{"formula": "gaseous AlMe2(OtBu)", "case": "name: (tert-butoxo)dimethylaluminium", "xc": "r2SCAN-D4//ωB97X-D3(BJ)", "remark": "not checked against measurements", "first vertical ionization energy [eV]": 8.80, "adiabatic IE [eV]": 8.56}
{"formula": "gaseous MoMe(CO)2", "case": "name: dicarbonyl(methyl)molybdenum", "xc": "PBE0-D3(BJ)//ωB97X-D3(BJ)", "remark": "not checked against measurements", "first vertical ionization energy [eV]": 7.48, "adiabatic IE [eV]": 7.20, "EA_v [eV]": 1.21}
{"formula": "gaseous n-C3F7OCF=CF2", "case": "name: perfluoro(propyl vinyl ether)", "xc": "r2SCAN-D4//ωB97X-D3(BJ)", "remark": "this method's mean absolute error is over its lab check's limit", "first vertical ionization energy [eV]": 10.10, "EA_adiab [eV]": 0.56}
{"formula": "gaseous V(NMe2)", "case": "name: (dimethylamido)vanadium", "xc": "r2SCAN-D4//ωB97X-D3(BJ)", "remark": "not checked against measurements", "first vertical ionization energy [eV]": 6.31, "adiabatic IE [eV]": 6.18, "EA_v [eV]": 0.33, "EA_adiab [eV]": 0.37, "vertical electron detachment energy of the anion [eV]": 0.39}
{"formula": "gaseous Rh(O2CH)3", "case": "name: tris(formato)rhodium", "xc": "r2SCAN-D4//ωB97X-D3(BJ)", "remark": "not checked against measurements", "first vertical ionization energy [eV]": 9.16, "adiabatic IE [eV]": 9.08, "EA_v [eV]": 0.63, "EA_adiab [eV]": 2.20, "vertical electron detachment energy of the anion [eV]": 3.66}
{"formula": "gaseous IrCp(PH3)", "case": "name: (cyclopentadienyl)(phosphine)iridium", "xc": "B2GP-PLYP-D3(BJ)//ωB97X-D3(BJ)", "remark": "not checked against measurements", "first vertical ionization energy [eV]": 6.35, "adiabatic IE [eV]": 6.12, "EA_v [eV]": 0.83, "EA_adiab [eV]": 1.09, "vertical electron detachment energy of the anion [eV]": 1.33}
{"formula": "gaseous Co(NMe2)", "case": "name: (dimethylamido)cobalt", "xc": "CCSD(T)//ωB97X-D3(BJ)", "remark": "not checked against measurements; a ground state's spin is unsure; not a one-electron transition, so may not be a spectrum's first strong band", "first vertical ionization energy [eV]": 6.80}
{"formula": "gaseous IrCp(C4H6)", "case": "name: (butadiene)(cyclopentadienyl)iridium", "xc": "B2GP-PLYP-D3(BJ)//ωB97X-D3(BJ)", "remark": "not checked against measurements", "first vertical ionization energy [eV]": 7.34, "adiabatic IE [eV]": 6.86}
{"formula": "gaseous MoHCl3", "case": "name: trichlorohydridomolybdenum", "xc": "CCSD(T)//ωB97X-D3(BJ)", "remark": "not checked against measurements", "first vertical ionization energy [eV]": 9.01, "adiabatic IE [eV]": 8.88, "EA_v [eV]": 1.74, "EA_adiab [eV]": 2.49, "vertical electron detachment energy of the anion [eV]": 3.09}
{"formula": "gaseous GaMe3(NH3)", "case": "name: amminetrimethylgallium", "xc": "CCSD(T)//ωB97X-D3(BJ)", "remark": "not checked against measurements", "first vertical ionization energy [eV]": 8.92, "adiabatic IE [eV]": 7.88}
{"formula": "gaseous HfCl3(StBu)", "case": "name: (tert-butanethiolato)trichlorohafnium", "xc": "PBE0-D3(BJ)//ωB97X-D3(BJ)", "remark": "not checked against measurements", "first vertical ionization energy [eV]": 9.19, "adiabatic IE [eV]": 8.80, "EA_v [eV]": 0.80, "EA_adiab [eV]": 1.06, "vertical electron detachment energy of the anion [eV]": 1.67}
{"formula": "gaseous ZrCl3(OCH2CF3)", "case": "name: trichloro(2,2,2-trifluoroethoxo)zirconium", "xc": "PBE0-D3(BJ)//ωB97X-D3(BJ)", "remark": "not checked against measurements", "first vertical ionization energy [eV]": 11.12, "IP_ad (cation rearranges during geometry optimization) [eV]": 10.46, "EA_v [eV]": 0.53, "EA_adiab [eV]": 1.28, "vertical electron detachment energy of the anion [eV]": 2.28}
{"formula": "gaseous OtBu", "case": "name: tert-butoxyl radical", "xc": "PBE0-D3(BJ)//ωB97X-D3(BJ)", "remark": "not checked against measurements", "first vertical ionization energy [eV]": 9.63, "IP_ad (cation rearranges during geometry optimization) [eV]": 5.91, "EA_v [eV]": 1.42, "vertical electron detachment energy of the anion [eV]": 1.80}
{"formula": "gaseous AlMe3(NMe3)", "case": "name: trimethyl(trimethylamine)aluminium", "xc": "PBE0-D3(BJ)//ωB97X-D3(BJ)", "remark": "not checked against measurements", "first vertical ionization energy [eV]": 8.54, "adiabatic IE [eV]": 7.67}
{"formula": "gaseous InF3(C2H4)", "case": "name: (ethylene)trifluoroindium", "xc": "r2SCAN-D4//ωB97X-D3(BJ)", "remark": "not checked against measurements", "first vertical ionization energy [eV]": 11.54, "IP_ad (cation rearranges during geometry optimization) [eV]": 9.98, "EA_v [eV]": 0.58, "EA_adiab [eV]": 2.05, "vertical electron detachment energy of the anion [eV]": 3.26}
{"formula": "gaseous AsH(NMe2)", "case": "name: (dimethylamido)hydridoarsenic", "xc": "r2SCAN-D4//ωB97X-D3(BJ)", "remark": "not checked against measurements", "first vertical ionization energy [eV]": 6.94, "adiabatic IE [eV]": 6.83, "EA_v [eV]": 0.30, "EA_adiab [eV]": 0.83, "vertical electron detachment energy of the anion [eV]": 1.15}
{"formula": "gaseous PHCl2", "case": "name: dichlorophosphine", "xc": "CCSD(T)//ωB97X-D3(BJ)", "first vertical ionization energy [eV]": 10.26}
{"formula": "gaseous BO", "case": "name: boron monoxide", "xc": "CCSD(T)//ωB97X-D3(BJ)", "remark": "not checked against measurements", "first vertical ionization energy [eV]": 12.99, "adiabatic IE [eV]": 13.02, "EA_v [eV]": 2.46, "vertical electron detachment energy of the anion [eV]": 2.54}
{"formula": "gaseous Ru(chd)", "case": "name: (1,3-cyclohexadiene)ruthenium", "xc": "CCSD(T)//ωB97X-D3(BJ)", "remark": "not checked against measurements", "first vertical ionization energy [eV]": 6.37, "adiabatic IE [eV]": 6.26, "EA_v [eV]": 0.44, "EA_adiab [eV]": 0.50, "vertical electron detachment energy of the anion [eV]": 0.46}
{"formula": "gaseous As2", "case": "name: diarsenic", "xc": "PBE0-D3(BJ)//ωB97X-D3(BJ)", "first vertical ionization energy [eV]": 9.64, "adiabatic IE [eV]": 9.46}
{"formula": "gaseous ZnMe(SiH3)", "case": "name: methyl(silyl)zinc", "xc": "ωB97M-V//ωB97X-D3(BJ)", "remark": "not checked against measurements", "first vertical ionization energy [eV]": 9.16, "adiabatic IE [eV]": 8.65}
{"formula": "gaseous TaF3Cl2", "case": "name: dichlorotrifluorotantalum", "xc": "r2SCAN-D4//ωB97X-D3(BJ)", "remark": "not checked against measurements", "first vertical ionization energy [eV]": 11.96, "adiabatic IE [eV]": 10.75, "EA_v [eV]": 0.96, "EA_adiab [eV]": 1.69, "vertical electron detachment energy of the anion [eV]": 2.28}
{"formula": "gaseous Ir(CO)4", "case": "name: tetracarbonyliridium", "xc": "ωB97M-V//ωB97X-D3(BJ)", "remark": "not checked against measurements", "first vertical ionization energy [eV]": 7.21, "adiabatic IE [eV]": 6.68, "EA_v [eV]": 1.94, "EA_adiab [eV]": 2.80, "vertical electron detachment energy of the anion [eV]": 3.63}
{"formula": "gaseous Si(O)Me", "case": "name: methyloxosilicon", "xc": "B2GP-PLYP-D3(BJ)//ωB97X-D3(BJ)", "remark": "not checked against measurements", "first vertical ionization energy [eV]": 8.86, "adiabatic IE [eV]": 8.10, "EA_v [eV]": 1.51, "EA_adiab [eV]": 1.80, "vertical electron detachment energy of the anion [eV]": 1.96}